DFT results

Crystal, Space group, Case, Theory, avg. transverse strain εT [%]
trigonal MgZnO₂, P3m1, -1.5% [1-100] uniaxial strain, DFT (PBE), 0.526
tetragonal TiSi₃O₈, P-4m2, +2% [001] uniaxial strain, DFT (r2SCAN), -0.851